Simulation summary

compound; symmetry; case; theory; remark; result
hexagonal YKS₂; P6₃/mmc; -; CHGNet 0.3.0 (machine-learned potential); -; bulk elastic modulus 35 GPa
tetragonal SnIn₃Ag₁₂; P4/mmm; -; TM; -; mean atomic volume 17.9 Å3/atom
tetragonal Bi₂NiRuTi₂; I4̄2d; biaxial ε_∥ = -0.8%, (001) plane; r2SCAN; -; "directionally averaged hole effective mass (harmonic mean) 0.672 mₑ; energy relative to the unstrained structure 1.725 meV/atom; direction-averaged in-plane stress σ_ip (positive for tension) -1.804 GPa"
monoclinic Sn₄P₅; C2/m; -; HSE06; -; computed energy gap 0.00 eV
monoclinic InTlK₄Cl₆; C2/m; biaxial ε_∥ = +1.5%, (010) plane; CAM-B3LYP; -; computed energy gap 7.05 eV
tetragonal PbFe₅; P4/mmm; non-spin-polarized; WC; -; DOS near E_F (about ±0.4 eV) 2.211 states/eV per atom
rhombohedral AlIn₂TiO₆; R3; biaxial ε_∥ = +1%, (0001) plane; r2SCAN; -; "DOS near E_F (about ±0.2 eV) 0.425 states/eV per atom; near-E_F spin polarization 93.45 %; highest spin moment of any atom 0.762 Bohr magnetons; energy relative to the unstrained structure 2.414 meV/atom; direction-averaged in-plane stress σ_ip (positive for tension) 3.849 GPa"
C2I4O2Pt2; C2/c; at 1 GPa; rVV10; -; computed direct gap E_g,dir 1.370 eV
hexagonal ZnCaSSe; P6₃mc; -; HSE06; -; E_f -1.39 eV atom⁻¹
monoclinic Al₄Cu₆Rh₃Ag₃; Cm; -; PBEsol; -; E_f -0.27 eV atom⁻¹
orthorhombic Ga₆AsP₅; C222; ε = +1.6% along [010], all other strain components zero; r2SCAN; -; "energy relative to the unstrained structure 2.137 meV/atom; longitudinal stress in uniaxial tension (+) or compression (−) 2.169 GPa"
rhombohedral ordered InAl₀.₅Ga₀.₅Se₃; R3m; under uniaxial strain of -0.75% in the [112̄0] direction; r2SCAN+D3(BJ); -; "directionally averaged hole effective mass (harmonic mean) 0.707 mₑ; energy relative to the unstrained structure 0.404 meV/atom; longitudinal stress in uniaxial tension (+) or compression (−) -0.647 GPa"
tetragonal RhLa₃Te₂; I4/mmm; -; TM; -; E_f -1.22 eV atom⁻¹
orthorhombic Co₅Ta₃; Cmmm; at 16 GPa; r2SCAN; -; mean atomic volume 12.2 Å3/atom
SiCoGe; Pnma; -; MACE-MPA-0 (machine-learned potential); -; lowest Γ-point phonon frequency excluding acoustic modes (imaginary reported as negative) 61.90 cm-1
orthorhombic Ag₂SiSeTe₂; Cmc2₁; biaxial ε_∥ = -0.8%, (100) plane; HSE06; -; computed energy gap 1.20 eV
AsS2; C2/m; +2% uniaxial strain along [010], other dimensions held; optPBE-vdW; -; computed energy gap 0.84 eV
tetragonal Sn₂Zn₂Y; P4/nmm; -; r2SCAN; -; mean atomic volume 22.6 Å3/atom
monoclinic C₂H₇NS; Cc; -; HSE06; -; electron effective mass 1.16 mₑ
AuAlSnSe4; I-4; -; PBEsol; -; bulk elastic modulus 34 GPa
Ga2Al2As3Sb; R3m; on the lattice of Ga2Al2P3Sb; GW (G0W0 from HSE06); -; computed direct gap E_g,dir 1.647 eV
orthorhombic PtPdMo; Cmmm; -; HSE06; -; "DOS near E_F (about ±0.2 eV) 0.608 states/eV per atom; VRH shear modulus G 115.4 GPa; VRH Young's modulus 300.1 GPa; Poisson's ratio (Hill) 0.300; longitudinal wave speed c_L in a polycrystal 5.228 km s⁻¹; shear sound speed (polycrystalline) 2.795 km s⁻¹"
filled skutterudite Os₄LaAs₁₂; -; at 6 GPa; r2SCAN; -; DOS near E_F (about ±0.4 eV) 0.535 states/eV per atom
rutile-type RuO₂; -; biaxial ε_∥ = -1%, (001) plane; MACE-MPA-0 (machine-learned potential); -; "energy relative to the unstrained structure 1.576 meV/atom; direction-averaged in-plane stress σ_ip (positive for tension) -2.313 GPa"
triclinic C₂₈H₁₅N₅; P1̄; at 2 GPa; rVV10; -; "a-axis lattice constant 6.355 Å; b-axis lattice constant 8.001 Å; c 17.72 Å; density ρ 1.587 g cm⁻³; mean NN distance 1.170 Å; shortest bond length from N to its first coordination sphere 1.019 Å"
CO₂-III; Cmce; -; SCAN+rVV10; -; total energy with respect to the P42/mnm structure 0.24 meV/atom
marcasite-type CoN₂; -; -; r2SCAN+SOC; -; total magnetic moment per atom 0.19 μ_B/atom
tetragonal Pd₈NbTi; P4/m; at 6 GPa; PET-MAD-S 1.6 (machine-learned potential); -; mean atomic volume 14.7 Å3/atom
orthorhombic ordered Hg₀.₂₅Zn₀.₇₅Se₀.₅Te₀.₅; Pmm2; -; PBEsol; without LO-TO splitting; highest optical phonon frequency at Γ 206 cm-1
trigonal AlGa₅N₃P₃; P3m1; using the Ga₅AlN₃As₃ cell parameters; PBEsol+D3; -; DOS near E_F (about ±0.4 eV) 0.076 states/eV per atom
Ti8NiHg3; P4/mmm; -; r2SCAN+rVV10; -; DOS near E_F (about ±0.4 eV) 0.872 states/eV per atom
monoclinic Cu₅Ni₂Rh; C2/m; -; AM05; -; DOS near E_F (about ±0.2 eV) 1.133 states/eV per atom